defect complex of an oxygen vacancy and an added sulfur atom near the a-HfO2/a-InGa3Zn2O8 heterointerface, 0.2 Å into the a-HfO2 from interface 1 by TASK (remark: one site in one model; the passivant doesn't stay bonded at the defect; the defect moves or rebonds away from this site; includes a wider rearrangement of the stack; an unsure charge correction; the same calculation in HSE06 missed its lab check) → +6/+4 CTL referenced to the VBM of amorphous InGa3Zn2O8 1.57 eV
interstitial N near the interface of amorphous Al2O3 on amorphous InGa3Zn2O8, 0.7 Å into the amorphous InGa3Zn2O8 from interface 2, bonded to 1 In + 2 O at charge +3, bonded to 1 Ga + 1 O + 2 Zn at charge -1 by HISS (remark: one site in one model; one charge is only metastable; the glass itself may hold the carrier; the same calculation in HSE06 missed its lab check) → 0/-1 CTL referenced to the VBM of amorphous InGa3Zn2O8 3.84 eV